Calculated properties

LiCoGa<sub>5</sub> in P4/mmm, #123 / r2SCAN / wavelength of the reflectance dip 530 nm / reflectivity at the dip wavelength 59 %
CaRh<sub>4</sub>In<sub>8</sub> in I4/mmm, #139 / r2SCAN / wavelength of the reflectance dip 460 nm / reflectivity at the dip wavelength 39 %